Simulation summary

HSE06 predicts that the point defect Mo_i in 4H-silicon carbide (ground-state structure at each charge state q) (remark: the spin is unsure; not checked against measurements) has a relaxation volume (charge +2, Fermi level at the valence band top) of 14.2 Å³, a relaxation volume (charge +2, Fermi level at the conduction band bottom) of 15.0 Å³, a slope of the formation energy with tensile biaxial strain in the (001) plane (charge +2, Fermi level at the valence band top) of -523 meV/%, a slope of the formation energy with tensile strain under uniaxial stress along [100] (charge +2, Fermi level at the valence band top, minimum over orientations) of -234 meV/% and a slope of the formation energy with tensile strain under uniaxial stress along [100] (charge +2, Fermi level at the valence band top, maximum over orientations) of -193 meV/%.